At the a mean-field microkinetic model on r²SCAN+rVV10//rev-vdW-DF2 (worse than guessing on published processes) level, AB-type thermal ALD of Rh on the Rh(111) substrate with Rh(acac)(cod) (A) and H2 (B) (doses: 10 Pa for 2 s then 100 Pa for 10 s, with 5 s purges, acac: acetylacetonate, cod: 1,5-cyclooctadiene) (remark: this model missed its lab check; the model has no sink for the precursor's carbon, so any that stays limits growth; the slab's lower magnetic state isn't used; self-limited growth) shows a net Rh growth per cycle (300 °C) of 0.19 atoms/nm² and a net Rh growth per cycle (400 °C) of 1.7 atoms/nm². At the LDA on r²SCAN geometries level, slip by [010] on (101) in NiGe (space group Pnma) (between atomic planes 1.47 Å apart, axes b < a < c) (remark: not checked against measurements) shows a unstable stacking fault energy (relaxed only along the normal) of 1365 mJ/m². At the rev-vdW-DF2//r²SCAN+rVV10 level, the ligand transfer F* + BCl3 → Cl* + BFCl2, which hands Cl to a top Mg atom (originally bonded to 5 F) on MgF2 (110) (simulation cell with a 1.58 nm² cross-section parallel to the surface) (remark: r2SCAN+rVV10 missed its lab check on barriers; a higher saddle may lie on the way; no saddle was found; the ligand ends on another atom) shows an overall barrier (largest rise from any state to a later one, desorption included) of 0.46 eV. According to r²SCAN on r²SCAN+rVV10 geometries, a C atom (in C2H6Ga; bonded to 3 H and Ga; one of 2 alike) of the adsorbed product of the step O-H* + GaMe3 → O-GaMe2* + CH4 on hydroxylated α-Al2O3(0001), with 15.3 bridging OH per nm² (coverage 0.73 per nm²) (remark: the product may have lower forms) has a Bader charge of C (ground state) of -0.43 e, a Bader charge of C (with the core hole, counting its charge) of -1.23 e and an adsorbate's gain of Bader electrons with the core hole (which overstates the charge transfer) of 0.15. At the LDA on rescaled PBEsol geometries level, the crystal surface cut parallel to the (1 1 -1) plane of molybdenum disilicide (C11b structure, unreconstructed, vicinal to (110), second lowest-energy edge termination in PBEsol at midway chemical potentials, whose least coordinated atom is Si with 5 neighbours, stoichiometric) (remark: not checked against measurements) shows a work function of 4.68 eV. At the ωB97X-D3(BJ) level, gaseous Ta(NtBu)(NH2)⁻ (doublet, anion of: amido(tert-butylimido)tantalum) shows a Hirshfeld charge on the Ta atom of -0.11 e, a Hirshfeld charge on the tert-butylimido ligand of -0.59 e, a Hirshfeld charge on the amido ligand of -0.30 e, a Hirshfeld spin population on the Ta atom of 1.01, a Hirshfeld spin population on the tert-butylimido ligand of -0.01 and a Hirshfeld spin population on the amido ligand of 0.01. At the DD-RSH-CAM level, a carbon interstitial defect (C_i) in B3 aluminum phosphide shows a distance from the C atom to its nearest neighbour, P (charge +2) of 1.62 Å, a distance from the C atom to its nearest neighbour, P (charge +1) of 1.65 Å, a distance from the C atom to its nearest neighbour, P (charge 0) of 1.70 Å, a distance from the C atom to its nearest neighbour, P (charge -1) of 1.76 Å and a distance from the C atom to its nearest neighbour, P (charge -2) of 1.86 Å. According to RPBE//r²SCAN+rVV10, the reaction MeSH → CH3S* + H* (by C-H scission, with the H going to the surface's N; MeSH = methanethiol) on TiN(100) (clean surface) (cell footprint 1.16 nm²) (remark: not checked against measurements) has a reaction energy (from the separated reactants to the adsorbed products) of 1.19 eV. At the r2SCAN level, the 10 O atoms (those within 4 Å of the defect) at interstitial H (charge -1; as H on metal; nearest metals Zn at 1.6 Å, Zn at 1.7 Å, Zn at 2.6 Å, Zn at 2.6 Å and Zn at 2.8 Å) in non-crystalline In-Zn oxide of metal composition In:Zn = 1:3 (remark: not checked against measurements; a learned potential made the glass; usually not the lowest form at this charge; includes a lasting rearrangement of the glass; without the cell's charged background, about 0.2 eV higher per unit of positive charge) shows a mean initial-state O 1s binding-energy shift (relative to the same atoms without the defect) of 0.03 eV. At the HSE06-D3(BJ)//r²SCAN+rVV10 level, the reaction Mg(C5H5)2(g) → MgC5H5* + C5H5* (dissociative adsorption; MgC5H5 goes to the N atom and C5H5 to the Al atom) at two bonded surface atoms (bare Al and bare N) on clean AlN(10-10) (1.23 nm² cell) (remark: not checked against measurements; crowded by its periodic images) shows an adsorption energy before reaction (negative if bound) of -3.94 eV. At the r²SCAN+rVV10 level, the reaction InCH3(g) → InCH3* (adsorption of a growth species) on clean GaAs(111)B-2×2 (1.66 nm² cell) (remark: not checked against measurements; a bond of the slab itself opens) shows an adsorption energy (negative if bound) of -1.83 eV. At the r²SCAN+rVV10 level, the reaction Ge-S + H2O → Ge-OH + H-S of one molecule with one Ge-S bond in glassy GeS2 (in the final state of the reaction at Ge in 4-fold S coordination, cleaving a typical 2.23 Å bond to S that linked 2 Ge at an angle of 109°) (remark: a learned potential made the glass) shows a Bader charge of the attacked Ge of 1.65 e, a Bader charge of the leaving S of -0.30 e, a Bader charge of the molecule's O of -1.25 e and a Bader charge of the transferred H of 0.07 e. At the r2SCAN level, a phosphorus interstitial defect (P_i) in cubic boron arsenide (space group F-43m, No. 216) (in the q = -1 charge state) shows a distance from P to B (the nearest B) of 1.88 Å, a stretching force constant between P and B (the nearest B) of 13.9 eV/Å², a distance from P to B (the 2nd nearest B) of 1.91 Å, a stretching force constant between P and B (the 2nd nearest B) of 11.6 eV/Å², a distance from P to As (the nearest As) of 2.10 Å and a stretching force constant between P and As (the nearest As) of 20.2 eV/Å². According to r²SCAN+rVV10//rev-vdW-DF2, the loss of one H atom from adsorbed CH3C(O)2CHC(CH)O to the Ru(10-11) surface, leaving CH3C(O)2CHC(C)O* and H* (remark: not checked against measurements) has a reaction energy (each species adsorbed separately) of -0.65 eV. At the r2SCAN level, fluorine incorporated on the arsenic sublattice (FAs) in zinc-blende indium arsenide (space group F-43m, No. 216) (charge state 0, optimized geometry with off-center F, similar to an interstitial-vacancy complex) shows a distance from F to In (the 2 nearest In among the neighbors of F and of its starting site) of 2.23 Å and a distance from F to In (the 3rd to 4th nearest In among the neighbors of F and of its starting site) of 3.16 Å. According to B2GP-PLYP-D3(BJ)//ωB97X-D3(BJ), the gas-phase ion-pair formation e⁻ + NMe2Pr → (CH3)2NCH2CH2⁺ (rearranged) + CH3⁻ + e⁻ (parent molecule: N,N-dimethylpropylamine) (remark: not checked against measurements) has a thermochemical threshold energy at 0 K of 8.35 eV.